Simulation summary

Crystal, Case, Method, Result
monoclinic HfO2, "pair made of a Ti substitutional on Hf and an O self-interstitial, charge +1, C1 symmetry, local vibrational mode: the only one, mainly a stretch of O-O", r2SCAN, mode kinetic energy fraction on O at 1.39 Å from the defect's O 0.52; fraction of the mode's kinetic energy localized on the defect's O atom 0.46
GaN, "pair made of a Ca substitutional on Ga and a Si substitutional on Ga, charge 0, C1 symmetry, local vibrational mode: the 7th highest of 9, in a phonon gap", r2SCAN, fraction of the mode's kinetic energy localized on the defect's Si atom 0.39; squared amplitude of the normalised mass-weighted eigenvector on one N atom at a distance of 1.72 Å from the defect Si 0.12; squared amplitude of the normalised mass-weighted eigenvector on one N atom at a distance of 1.80 Å from the defect Si 0.07; mode KE fraction on one nearby Ga 0.06; squared amplitude of the normalised mass-weighted eigenvector on one N atom at a distance of 1.79 Å from the defect Si 0.06; mode KE fraction on one nearby Ca 0.04
zincblende SiC, "N interstitial, 3C polytype, charge 0, C2v symmetry, local vibrational mode: the 2nd highest of 4, mostly of atoms other than the defect's N", r2SCAN, kinetic energy fraction of the mode localized on a C neighbor at 1.39 Å from the defect N 0.74; fraction of the mode's kinetic energy on a nearby Si atom (larger contribution of 2 such atoms) 0.10; fractional contribution of a nearby silicon atom to the kinetic energy of the mode (lesser of 2 such contributions) 0.10
InP, "pair made of a Be substitutional on In and a vacancy on the P sublattice, charge 0, Cs symmetry, local vibrational mode: the 5th highest of 9, mostly of atoms other than the defect's Be, in a phonon gap", r2SCAN, maximum kinetic energy distribution (KED) fraction among the 3 phosphorus atoms 2.17 Å from the defect's beryllium 0.32; 2nd largest fractional contribution to the mode kinetic energy among the 3 P neighbours 2.17 Å away from the Be of the defect 0.10; fraction of the mode's kinetic energy on a nearby P atom (larger contribution of 2 such atoms) 0.08; fractional contribution of a nearby phosphorus atom to the kinetic energy of the mode (lesser of 2 such contributions) 0.06; fraction of the mode's kinetic energy on a P atom 2.17 Å from the defect's Be atom (3rd largest fraction among 3 such atoms) 0.04